We ran ωB97M-V//ωB97X-D3(BJ) on the gas-phase ion-pair formation e⁻ + MnCl3 → MnCl2⁺ + Cl⁻ + e⁻ (remark: not checked against measurements) and found that its 0 K thermochemical threshold energy is 8.78 eV. We ran LAK on r2SCAN geometries on an O atom (neighbours Ga at 1.84 Å (which has 4 O), In at 2.10 Å (5 O), Zn at 2.13 Å (4 O); 2.56 Å from the defect) at interstitial H (charge 0; as H on metal; nearest metals Zn at 1.9 Å, Zn at 2.5 Å, Ga at 2.5 Å, Zn at 2.7 Å and Ga at 3.0 Å) in amorphous In-Ga-Zn oxide (In:Ga:Zn = 1:3:2) (remark: a learned potential made the glass; the structure isn't a minimum in HSE06; this form is never the stable one in HSE06) and found that its s-channel spin population in the atom's projector augmented-wave sphere is 0.004 electrons and its p contribution to the atom's net spin in its projector augmented-wave (PAW) sphere is 0.063 electrons. We ran RPBE on r2SCAN geometries on slip by 1/2[11̄1] on the (110) plane in Ta [Im3̄m, cubic] (biaxially compressed by 2% in the plane) (remark: not checked against measurements) and found that its γ_us (normal relaxation only) is 680 mJ/m². When the reaction Al(CO)* + CO(g) → Al(CO)2* at a top Al atom (originally bonded to 5 F) on α-AlF3(01-12) at its fivefold site (1.92 nm² cell) is calculated with r2SCAN+rVV10 (remark: not checked against measurements; a state may be metastable), the ΔE_uptake of the ligand is 1.69 eV. We ran r2SCAN-D4//PBE0-D3(BJ) on the gas-phase reaction Fe(CO)4(PF3) → Fe(CO)4 + PF3 (remark: this method missed its lab check; a ground state's spin is unsure) and found that its bond dissociation enthalpy at 298 K is 170.3 kJ mol⁻¹. When a surface O atom (bonded to 6 La; 3.2 Å below the surface's top heavy atom; one of 2 alike) of hydroxylated hexagonal La₂O₃(0001) surface at a coverage of 10.0 OH nm⁻² is calculated with r2SCAN ΔSCF on r2SCAN+rVV10 geometries (remark: its lab check passed, but had no case like this; one of several forms of this termination; the surface is metastable, as it has a lower form; the substrate's O line converged slowly; a little less sure, as it converged slowly), the O 1s binding energy shift relative to the substrate peak is -0.26 eV and the relaxation contribution to the O 1s chemical shift with respect to the substrate peak is -0.09 eV. We ran PBEsol ΔSCF on r2SCAN+rVV10 geometries on a C atom (in C4H10Al; bonded to 3 H and C; one of 2 alike) of reacted AlEt3 (split into C4H10Al (on Ge) and C2H5 (on Si)) on Si₀.₅Ge₀.₅(100)-(2×1) slab whose dimer atoms each carry one H (adsorption density 0.82 nm⁻²) (remark: its lab check passed, but had no case like this; one random arrangement of the alloy; other products may be lower) and found that its C 1s BE (vs. E_vac of the adsorbate-free surface, one-point calibration to experiment) is 289.47 eV. When the reaction N-H* + Ru(tmm)(CO)3 → N-Ru(CO)3(tmm·H)* (Ru(tmm)(CO)3 = tricarbonyl(trimethylenemethane)ruthenium) at a full inhibitor layer of methanesulfonic acid (bound by MeSO3H + NH2* → CH3SO3* + NH3; 3.4 per nm²) on a-Si₃N₄ with 4.3 NH₂/nm² and 4.3 NH/nm² (A = 1.16 nm² per cell) is calculated with r2SCAN+rVV10 (remark: not checked against measurements; a higher saddle may lie on the way; from a constrained structure, not a true saddle; its edge-sharing tetrahedra may be unusually reactive; one patch of a glass that a learned potential made; the slab has a lower form; the true top may be higher), the E_TS relative to the separated reactants is 2.15 eV, the activation barrier from the adsorbed state is 2.83 eV and the increase in TS energy caused by the inhibitor, relative to the uninhibited surface, each at its best site is 1.78 eV.